Al3AuCu2Zr3 [#189] was studied in PET-MAD-S 1.6 (machine-learned potential) (remark: without LO-TO splitting), where its ω_max(Γ) equals 348 cm^-1.
CuRb3I2 [#71] (+1.5% biaxial strain in the (001) plane, other dimensions held) was studied in PBEsol (remark: without LO-TO splitting), where its ω_max(Γ) equals 76 cm^-1.
Within r2SCAN, Pt5Rh [#12] (+1.2% uniaxial strain along [100]) (remark: without LO-TO splitting) is found to have an ω_max(Γ) of 204 cm^-1.
In2CdGeSbAs3 [#8] was studied in SevenNet-l3i5 (machine-learned potential) (remark: without LO-TO splitting), where its ω_max(Γ) equals 220 cm^-1.